First-principles data

At the r2SCAN meta-GGA level, Eu2SiO3Cl2 (space group I4/m) shows a shear modulus of 24.6 GPa, a Young's modulus of 65.4 GPa, a Poisson ratio of 0.33, a density of 5.08 g/cm³, a hydrostatic bulk modulus of 62.9 GPa and a universal anisotropy index of 0.88.

At the r2SCAN+rVV10 level, ThCe3K3Se8 (space group R-3m) shows a calculated least direct gap of 0.96 eV and a calculated band gap with spin-orbit coupling of 0.88 eV.